Simulation summary

Ga7Cd8ScP8S8 (space group P1) by r²SCANh → formation enthalpy -0.70 eV/atom
ScCd2SbO6 (space group P2_1/c) by r²SCAN → formation enthalpy -2.09 eV/atom
AlGa2Fe6 (space group P-3m1) by r²SCAN → formation enthalpy -0.08 eV/atom
Zn15NiV16O48 (space group P1) by r²SCAN+U → formation enthalpy -2.15 eV/atom
FeLi3O3 (space group Pnma) by r²SCAN+U → formation enthalpy -1.96 eV/atom
Al3Pa4 (space group P6/mmm) by r²SCAN → formation enthalpy -0.20 eV/atom
LiAsSe2 (space group Cc) by r²SCAN → formation enthalpy -0.64 eV/atom
Tm2TeO6 (space group P4_2/mnm) by HSE06 → formation enthalpy -2.62 eV/atom
TaHf4N4 (space group I4/m) by r²SCAN → formation enthalpy -1.63 eV/atom
LaNb2Ge2 (space group I4/mmm) by r²SCAN → formation enthalpy -0.68 eV/atom
BiGdSr (space group I4/mmm) by r²SCAN+rVV10 → formation enthalpy -0.91 eV/atom
ThBa2O4 (space group Pbca) by r²SCAN → formation enthalpy -3.37 eV/atom